Calculations on Ti diffusion within the Σ5 symmetric tilt grain boundary with (310) boundary plane and [001] tilt axis in fcc Al with r2SCAN (remark: this method missed its lab check; may depend on the cell's width) yield a minimum activation energy over directions, referenced to bulk diffusion of -0.79 eV and a Q_gb − Q_v + E_seg (minimum over directions, E_seg < 0 for segregation) of -0.91 eV.
With RPBE, we obtain for magnesium diffusion along the (101̄2)[12̄10] symmetric tilt grain boundary in hexagonal close-packed ruthenium (remark: the same calculation in r2SCAN missed its lab check; may depend on the cell's width) a minimum activation energy over directions, referenced to bulk diffusion of -1.02 eV and a Q_gb − Q_v + E_seg (minimum over directions, E_seg < 0 for segregation) of -1.60 eV.